{"compound": "clean (110) facet of Mo", "system": "reaction Ru(tmm)(CO)3 → Ru(tmm)(CO)3* (between the inhibitors; Ru(tmm)(CO)3 = tricarbonyl(trimethylenemethane)ruthenium) at a full inhibitor layer of ethanol (bound by EtOH → C2H5O* + ½ H2; 5.9 per nm²), less one molecule per cell,, supercell area of 1.54 nm²", "method": "optB88-vdW//r2SCAN+rVV10", "remark": "not checked against measurements; a lower path may exist; the inhibitors move aside, over an unknown barrier; the reference layer relaxed to a lower form; the top may be a constrained point on the way into the layer", "ΔE_TS (vs. separated reactants) [eV]": 0.91, "reaction barrier from the adsorbed state [eV]": 1.25}
{"compound": "clean (111) facet of Cu", "system": "reaction HfCp(NMe2)3 → C11H22HfN3* + H* (by C-H scission; HfCp(NMe2)3 = (cyclopentadienyl)tris(dimethylamido)hafnium) at a full inhibitor layer of pivalic acid (bound by tBuCOOH → C5H9O2* + ½ H2; 3.4 per nm²), less one molecule per cell,, supercell area of 1.48 nm²", "method": "optB88-vdW//r2SCAN+rVV10", "remark": "not checked against measurements; an unconfirmed saddle; the inhibitors move aside, over an unknown barrier", "ΔE_TS (vs. separated reactants) [eV]": 0.37, "reaction barrier from the adsorbed state [eV]": 1.76, "TS energy on the inhibited surface relative to that on the uninhibited surface, each at its best site [eV]": 0.90}
{"compound": "amorphous Si3N4 with surface densities of 4.3 NH2 and 4.3 NH per nm²", "system": "reaction [C2H3O2]* + Hf(MeCp)2Me(OMe) → Me* + [C2H3O2]Hf(MeCp)2(OMe) (Hf(MeCp)2Me(OMe) = methoxo(methyl)bis(methylcyclopentadienyl)hafnium) at a full inhibitor layer of acetic acid (bound by AcOH + NH2* → C2H3O2* + NH3; 4.3 per nm²), supercell area of 1.16 nm²", "method": "ωB97M-V//r2SCAN+rVV10", "remark": "not checked against measurements; an unconfirmed saddle; its edge-sharing tetrahedra may be unusually reactive; one patch of a glass that a learned potential made; the slab has a lower form", "ΔE_TS (vs. separated reactants) [eV]": 1.75, "reaction barrier from the adsorbed state [eV]": 2.73}
{"compound": "a-Al2O3 with a surface OH coverage of 7.2 per nm²", "system": "reaction O-H* + GeCl4 → O-GeCl3* + HCl, supercell area of 1.11 nm²", "method": "r2SCAN+rVV10", "remark": "this method missed its lab check on barriers; one patch of a glass that a learned potential made; the slab has a lower form", "ΔE_TS (vs. separated reactants) [eV]": -0.67}
{"compound": "bare Ru(0001)", "system": "reaction [C4H9N]H* + Ru(EtCp)2 → [C4H9N]Ru(EtCp)* + EtCpH (Ru(EtCp)2 = bis(ethylcyclopentadienyl)ruthenium) at a full inhibitor layer of butylamine (bound by BuNH2 → C4H10N* + ½ H2; 2.5 per nm²), 1.57 nm² cell", "method": "rev-vdW-DF2//r2SCAN+rVV10", "remark": "not checked against measurements; an unconfirmed saddle", "ΔE_TS (vs. separated reactants) [eV]": 2.08, "reaction barrier from the adsorbed state [eV]": 2.84}
{"compound": "amorphous phase of Si2N2O", "system": "reaction Si-N + HBr → Si-Br + H-N of one molecule with one Si-N bond, one 1.72 Å bond picked for low TS energy and forming Si–N–Si angles of 87° and 122°, with 1 O and 3 N on the attacked Si and 3 Si on the leaving N", "method": "r2SCAN on r2SCAN+rVV10 geometries", "remark": "barely checked against measurements; a learned potential made the glass; probably about 0.2 eV too low, to judge by coupled cluster on molecules; the highest of 2 saddles; the attacked bond doesn't fully break", "barrier height ΔE‡ relative to the infinitely separated molecule and glass [eV]": 1.07, "barrier to reaction from the molecule's energetically most favourable state beside the bond [eV]": 0.21}
{"compound": "a-SiO2 with a surface OH coverage of 4.1 per nm²", "system": "reaction Mo(cht)(CO)3 → Mo(cht)(CO)2* + CO (Mo(cht)(CO)3 = tricarbonyl(cycloheptatriene)molybdenum) at a full inhibitor layer of butylphosphonic acid (bound by BuPO3H2 + OH* → PC4H10O3* + H2O; 3.4 per nm²), supercell area of 1.45 nm²", "method": "ωB97M-V//r2SCAN+rVV10", "remark": "not checked against measurements; from a constrained structure, not a true saddle; one patch of a glass that a learned potential made; the slab has a lower form", "ΔE_TS (vs. separated reactants) [eV]": 2.48, "reaction barrier from the adsorbed state [eV]": 3.30, "TS energy on the inhibited surface relative to that on the uninhibited surface, each at its best site [eV]": 2.13}
{"compound": "clean (110) facet of W", "system": "reaction HfCp(NMe2)3 → C11H22HfN3* + H* (by C-H scission; HfCp(NMe2)3 = (cyclopentadienyl)tris(dimethylamido)hafnium) at a full inhibitor layer of butanethiol (bound by BuSH → C4H9* + S* + ½ H2; 2.7 per nm²), supercell area of 1.48 nm²", "method": "r2SCAN+rVV10", "remark": "not checked against measurements; an unconfirmed saddle; the inhibitors move aside, over an unknown barrier", "ΔE_TS (vs. separated reactants) [eV]": 0.65, "reaction barrier from the adsorbed state [eV]": 1.56, "TS energy on the inhibited surface relative to that on the uninhibited surface, each at its best site [eV]": 3.86}
{"compound": "clean Si(001) 2×1", "system": "reaction AsH3(g) → AsH2* + H* (dissociative adsorption; AsH2 goes to the Ga atom and H to the Si atom) at the two atoms of one dimer (bare Si and bare Ga), surface supercell of 2.36 nm²", "method": "HSE06-D3(BJ)//r2SCAN+rVV10", "remark": "r2SCAN+rVV10 missed its lab check on barriers; a lower path may exist", "relative energy of the transition state (zero = separated reactants) [eV]": -0.03, "energy barrier of the reverse step [eV]": 1.78}
{"compound": "a-HfO2 with a surface OH coverage of 6.7 per nm²", "system": "reaction Hf(NMe2)4 → HfC8H24N4(H)* (in which the surface's O-H bond parts, with what it took from the surface in brackets; Hf(NMe2)4 = tetrakis(dimethylamido)hafnium) at a full inhibitor layer of chlorotrimethylsilane (bound by SiMe3Cl + H* → SiC3H9* + HCl; 2.5 per nm²), supercell area of 1.19 nm²", "method": "rev-vdW-DF2//r2SCAN+rVV10", "remark": "not checked against measurements; one patch of a glass that a learned potential made", "ΔE_TS (vs. separated reactants) [eV]": -0.28, "reaction barrier from the adsorbed state [eV]": 0.46, "TS energy on the inhibited surface relative to that on the uninhibited surface, each at its best site [eV]": 1.60}
{"compound": "hydroxylated w-ZnO(0001) with 5.6 bridging OH nm⁻²", "system": "reaction aniline → NHPh* + H* (by N-H scission), supercell area of 1.08 nm²", "method": "optB88-vdW//r2SCAN+rVV10", "remark": "r2SCAN+rVV10 missed its lab check on barriers; the polar slab has an unscreened field", "ΔE_TS (vs. separated reactants) [eV]": -1.17}
{"compound": "wurtzite CoO(0001) with 5.7 bridging OH per nm² (a model of cobalt's native oxide)", "system": "reaction Ru(EtCp)2 → C14H17Ru* + H* (by C-H scission, and then H2O leaves to the gas; Ru(EtCp)2 = bis(ethylcyclopentadienyl)ruthenium) at a full inhibitor layer of aniline (bound by aniline + OH* → C6H6N* + H2O; 3.6 per nm²), less one molecule per cell,, 1.40 nm² cell", "method": "optB88-vdW//r2SCAN+rVV10", "remark": "not checked against measurements; an unconfirmed saddle; the reference layer relaxed to a lower form; this method nearly closes the oxide's gap", "ΔE_TS (vs. separated reactants) [eV]": 0.67, "reaction barrier from the adsorbed state [eV]": 2.05, "TS energy on the inhibited surface relative to that on the uninhibited surface, each at its best site [eV]": 0.70}
{"compound": "silicon-rich amorphous SiN:H network in which H makes up 13% of the atoms (Si52N56H16 cell)", "system": "reaction Si-H + HF → Si-F + H2 of one molecule with one Si-H bond, at one 1.48 Å bond picked as typical, with the attacked Si bonded to 1 H, 2 N and 1 Si, and the leaving H to 1 Si", "method": "r2SCAN+rVV10", "remark": "barely checked against measurements; the glass is a bond-switching model; probably about 0.2 eV too low, to judge by coupled cluster on molecules", "barrier height ΔE‡ relative to the infinitely separated molecule and glass [eV]": 1.27, "barrier to reaction from the molecule's energetically most favourable state beside the bond [eV]": 2.07}
{"compound": "bare TiN(100)", "system": "reaction [CO2]H* + RuO4 → [CO2]ORuO2(OH)* at a full inhibitor layer of HCOOH (bound by HCOOH → CHO2* + ½ H2; 5.6 per nm²), 1.78 nm² cell", "method": "rev-vdW-DF2//r2SCAN+rVV10", "remark": "not checked against measurements; its electronic state is in doubt", "ΔE_TS (vs. separated reactants) [eV]": -0.11, "reaction energy with the products still adsorbed, referenced to the separated reactants [eV]": -1.93}
{"compound": "clean (001) surface of C54-TiSi2", "system": "reaction Hf(NMe2)4 → Hf(NMe2)3* + NMe2* (Hf(NMe2)4 = tetrakis(dimethylamido)hafnium) at a full inhibitor layer of (dimethylamino)trimethylsilane (bound by SiMe3(NMe2) → SiC3H9* + C2H6N*; 1.3 per nm²), less one molecule per cell,, supercell area of 1.57 nm²", "method": "optB88-vdW//r2SCAN+rVV10", "remark": "not checked against measurements; the slab has a lower form", "ΔE_TS (vs. separated reactants) [eV]": -2.69, "reaction barrier from the adsorbed state [eV]": 0.14, "TS energy on the inhibited surface relative to that on the uninhibited surface, each at its best site [eV]": 0.02, "reaction energy with the products still adsorbed, referenced to the separated reactants [eV]": -3.00}
{"compound": "a-SiBCN (8 at.% H, Si28B24N54C8H10 supercell)", "system": "reaction B-N + NH3 → B-NH2 + H-N of one molecule with one B-N bond, one site selected for a low-lying product, d(B–N) = 1.51 Å, attacked B with 3 N neighbors, leaving N with 1 B and 2 Si, ∠ at N = 96° and 105° from this bond", "method": "r2SCAN+rVV10", "remark": "barely checked against measurements; the glass is a bond-switching model; other bonds change too; this glass's gap and easiest reactions may be those of defects; probably about 0.2 eV too low, to judge by coupled cluster on molecules; the search may have missed a lower form", "barrier height ΔE‡ relative to the infinitely separated molecule and glass [eV]": 6.35, "barrier to reaction from the molecule's energetically most favourable state beside the bond [eV]": 7.01}
{"compound": "BPSG (Si28B6P4O75 model, Si:B:P = 14:3:2)", "system": "reaction B-O + HCl → B-Cl + H-O of one molecule with one B-O bond, single representative site, bond length 1.38 Å, bond angle 142° at the leaving O, nearest neighbors 3 O for the attacked B and 1 B and 1 P for the leaving O", "method": "PBE0-D3(BJ) on r2SCAN+rVV10 geometries", "remark": "barely checked against measurements; the glass is a bond-switching model; probably about 0.2 eV too low, to judge by coupled cluster on molecules", "barrier height ΔE‡ relative to the infinitely separated molecule and glass [eV]": 1.57, "barrier to reaction from the molecule's energetically most favourable state beside the bond [eV]": 1.72}
{"compound": "amorphous phase of Ga2O3", "system": "reaction Ga-O + H2O → Ga-OH + H-O of one molecule with one Ga-O bond, for one representative 1.82 Å Ga–O bond, attacked Ga coordinated by 4 O, leaving O by 3 Ga, at 119° and 133° to the breaking bond", "method": "r2SCAN on r2SCAN+rVV10 geometries", "remark": "barely checked against measurements; a learned potential made the glass; other bonds change too; probably about 0.2 eV too low, to judge by coupled cluster on molecules; the search is unsure in glasses with a metal; the attacked bond doesn't fully break", "barrier height ΔE‡ relative to the infinitely separated molecule and glass [eV]": 1.36, "barrier to reaction from the molecule's energetically most favourable state beside the bond [eV]": 1.94}
{"compound": "amorphous SiO2 with one OH group to six Si (modelled as Si36O75H6)", "system": "reaction Si-OH + NH3 → Si-NH2 + H2O of one molecule with one Si-OH bond, at one 1.61 Å bond picked as typical, with the attacked Si bonded to 4 O, and the leaving O to 1 H and 1 Si at an angle of 125° to the bond", "method": "rev-vdW-DF2 on r2SCAN+rVV10 geometries", "remark": "barely checked against measurements; the glass is a bond-switching model; probably about 0.2 eV too low, to judge by coupled cluster on molecules", "barrier height ΔE‡ relative to the infinitely separated molecule and glass [eV]": 1.23, "barrier to reaction from the molecule's energetically most favourable state beside the bond [eV]": 1.38}
{"compound": "a-Ta2O5 with a surface OH coverage of 4.7 per nm²", "system": "reaction O-H* + MoO2Cl2 → O-MoO2Cl* + HCl at a full inhibitor layer of acetic acid (bound by AcOH + OH* → C2H3O2* + H2O; 3.9 per nm²), less one molecule per cell,, supercell area of 1.27 nm²", "method": "rev-vdW-DF2//r2SCAN+rVV10", "remark": "not checked against measurements; from a constrained structure, not a true saddle; one patch of a glass that a learned potential made; the slab has a lower form", "ΔE_TS (vs. separated reactants) [eV]": -0.18, "reaction barrier from the adsorbed state [eV]": 1.28, "TS energy on the inhibited surface relative to that on the uninhibited surface, each at its best site [eV]": 0.96}
{"compound": "disordered RuO2 on Ru(0001) with an OH density of 3.8 nm⁻² (ruthenium native-oxide model)", "system": "reaction Hf(NMe2)4 → C8H23HfN4* + H* (by C-H scission; Hf(NMe2)4 = tetrakis(dimethylamido)hafnium) at a full inhibitor layer of (dimethylamino)trimethylsilane (bound by SiMe3(NMe2) + H* → SiC3H9* + C2H7N; 2.5 per nm²), supercell area of 1.57 nm²", "method": "r2SCAN+rVV10", "remark": "not checked against measurements; one patch of a glass that a learned potential made", "ΔE_TS (vs. separated reactants) [eV]": 0.44, "reaction barrier from the adsorbed state [eV]": 1.16, "TS energy on the inhibited surface relative to that on the uninhibited surface, each at its best site [eV]": 2.75, "reaction energy with the products still adsorbed, referenced to the separated reactants [eV]": -0.19}
{"compound": "Si30B8O72 model of borosilicate glass with four B for every 15 Si", "system": "reaction B-O + H2O → B-OH + H-O of one molecule with one B-O bond, single site picked for low TS energy, d(B–O) = 1.37 Å, attacked B coordination 3 O, leaving O coordination 1 B + 1 Si, ∠B–O–Si = 124°", "method": "r2SCAN+rVV10", "remark": "barely checked against measurements; the glass is a bond-switching model; probably about 0.2 eV too low, to judge by coupled cluster on molecules", "barrier height ΔE‡ relative to the infinitely separated molecule and glass [eV]": 0.25, "barrier to reaction from the molecule's energetically most favourable state beside the bond [eV]": 0.83}
{"compound": "(100)-(2×1) Si0.5Ge0.5 with one F on each dimer atom", "system": "etch step (*Si)2GeF2 + F(g) → (*Si)GeF3 + *Si• (F• breaking the Ge-Si back bond, from the Ge side; once the site has reacted with 1 F2), Ge site, starting bonds (Å): F 1.72, F 1.77, Si 2.39, Si 2.40, cell 1.22 nm²", "method": "rev-vdW-DF2//r2SCAN+rVV10", "remark": "r2SCAN+rVV10 missed its lab check on barriers; a barrierless path may exist; a lower path may exist; one random arrangement of the alloy; semilocal DFT tends to lower or remove radicals' barriers; the etchant has already bound at the start; the path was followed in a higher electronic state; the saddle may be that of another motion", "apparent activation barrier relative to the separated reactants [eV]": -2.85}
{"compound": "amorphous Al2SiO5", "system": "reaction Si-O + NH3 → Si-NH2 + H-O of one molecule with one Si-O bond, at one 1.61 Å bond picked as typical, with the attacked Si bonded to 4 O, and the leaving O to 1 Si and 1 Al at an angle of 150° to the bond", "method": "r2SCAN on r2SCAN+rVV10 geometries", "remark": "barely checked against measurements; a learned potential made the glass; other bonds change too; probably about 0.2 eV too low, to judge by coupled cluster on molecules; the search is unsure in glasses with a metal; the highest of 2 saddles; the attacked bond doesn't fully break; a higher saddle may lie on the way", "barrier height ΔE‡ relative to the infinitely separated molecule and glass [eV]": 2.75}
{"compound": "organosilicate glass (SiCOH) with 25% of its bridges as Si-CH2-Si (Si32C16O48H32 model)", "system": "reaction Si-C + HCl → Si-Cl + H-C of one molecule with one Si-C bond, single typical site: bond length 1.85 Å, Si under attack with 2 O and 2 C neighbors, departing C with 2 H and 2 Si neighbors and angles to the bond of 110°, 110° and 111°", "method": "rev-vdW-DF2 on r2SCAN+rVV10 geometries", "remark": "barely checked against measurements; the glass is a bond-switching model; probably about 0.2 eV too low, to judge by coupled cluster on molecules", "barrier height ΔE‡ relative to the infinitely separated molecule and glass [eV]": 1.60, "barrier to reaction from the molecule's energetically most favourable state beside the bond [eV]": 2.10}
{"compound": "AlN(0001) with three NH2 and one NH3 per four surface Al atoms", "system": "reaction Ru(acac)2(CO)2 → Ru(acac)2(CO)* + CO (Ru(acac)2(CO)2 = bis(acetylacetonato)dicarbonylruthenium), supercell area of 1.00 nm²", "method": "rev-vdW-DF2//r2SCAN+rVV10", "remark": "r2SCAN+rVV10 missed its lab check on barriers; the polar slab has an unscreened field", "ΔE_TS (vs. separated reactants) [eV]": 1.48}
{"compound": "amorphous Si36N22C28H54 (SiCN:H, [H] = 39 at.%)", "system": "reaction Si-N + CH3OH → Si-OCH3 + H-N of one molecule with one Si-N bond, one 1.75 Å bond picked for low TS energy and forming Si–N–Si angles of 113° and 122°, with 1 H and 3 N on the attacked Si and 3 Si on the leaving N", "method": "r2SCAN+rVV10", "remark": "barely checked against measurements; the glass is a bond-switching model; probably about 0.2 eV too low, to judge by coupled cluster on molecules; the highest of 2 saddles", "barrier height ΔE‡ relative to the infinitely separated molecule and glass [eV]": 0.36, "barrier to reaction from the molecule's energetically most favourable state beside the bond [eV]": 0.95}
{"compound": "SiOₓ (amorphous, x = 1.75, cell formula Si40O70)", "system": "reaction Si-O + H2O → Si-OH + H-O of one molecule with one Si-O bond, at one 1.64 Å bond picked for a low transition state and for a low product, with the attacked Si bonded to 3 O and 1 Si, and the leaving O to 2 Si at an angle of 139° to the bond", "method": "PBE0-D3(BJ) on r2SCAN+rVV10 geometries", "remark": "barely checked against measurements; the glass is a bond-switching model; probably about 0.2 eV too low, to judge by coupled cluster on molecules", "barrier height ΔE‡ relative to the infinitely separated molecule and glass [eV]": 0.50, "barrier to reaction from the molecule's energetically most favourable state beside the bond [eV]": 0.86}
{"compound": "hydroxylated m-ZrO2(-111) with 4.5 bridging OH/nm²", "system": "reaction O-H* + Hf(NMe2)4 → O-Hf(NMe2)3* + HNMe2 (Hf(NMe2)4 = tetrakis(dimethylamido)hafnium) at a full inhibitor layer of bis(dimethylamino)dimethylsilane (bound by SiMe2(NMe2)2 + H* → SiC4H12N* + C2H7N; 2.3 per nm²), supercell area of 1.33 nm²", "method": "r2SCAN+rVV10", "remark": "not checked against measurements; from a constrained structure, not a true saddle; the reference layer relaxed to a lower form", "ΔE_TS (vs. separated reactants) [eV]": 4.65, "reaction barrier from the adsorbed state [eV]": 5.22, "TS energy on the inhibited surface relative to that on the uninhibited surface, each at its best site [eV]": 7.12}
{"compound": "bare Pt(111)", "system": "reaction MoO2Cl2 → MoO2Cl* + Cl* at a full inhibitor layer of aniline (bound by aniline → aniline*; 1.8 per nm²), 1.67 nm² cell", "method": "optB88-vdW//r2SCAN+rVV10", "remark": "not checked against measurements; an unconfirmed saddle", "ΔE_TS (vs. separated reactants) [eV]": -1.36, "TS energy on the inhibited surface relative to that on the uninhibited surface, each at its best site [eV]": -0.25}